revPBE+D3(BJ) gives orthorhombic ordered Ge₀.₅Si₀.₅O₂ (space group Cmmm, No. 65) an average volume per atom of 8.7 Å³ per atom. PET-OMAD-S (machine-learned potential) gives orthorhombic GeSc₂SeTe₃ (space group Imm2, No. 44) (under 0.5 GPa) an average volume per atom of 26.6 Å³ per atom. SevenNet-l3i5 (machine-learned potential) predicts that hexagonal Zr₂Al₃C₄ (space group P6₃/mmc, No. 194) (-2% isotropic strain within the (112̄0) plane) has an average volume per atom of 11.8 Å³ per atom. PBEsol gives tetragonal SiWSe₅ (space group I4mm, No. 107) an average volume per atom of 41.4 Å³ per atom. PBE predicts that monoclinic Pb₃Ti₂SnO₉ (space group Cm, No. 8) has an average volume per atom of 14.6 Å³ per atom. PBE+D3(BJ) predicts that cubic ordered In₀.₅Al₀.₅Sb (space group F4̄3m, No. 216) has an average volume per atom of 32.3 Å³ per atom. CHGNet 0.3.0 (machine-learned potential) gives tetragonal Ba₂HfO₄ (space group I4/mmm, No. 139) an average volume per atom of 17.2 Å³ per atom. rigid-ion Morse (force field) predicts that monoclinic Zr₃SiO₈ (space group C2/m, No. 12) has an average volume per atom of 11.6 Å³ per atom.